Simulation summary

With r²SCAN on HSE06 geometries, we obtain for a vacancy of Si in β-Si3N4 in P63/m (charge 0, spin 1, about Cs symmetry, nucleus: N with 2 Si at 1.70 to 1.71 Å, with the most spin, mean of 2 alike) a ¹⁴N quadrupole coupling constant e²qQ/h of 5.29 MHz and a local spin population from Voronoi analysis of 0.769 electrons.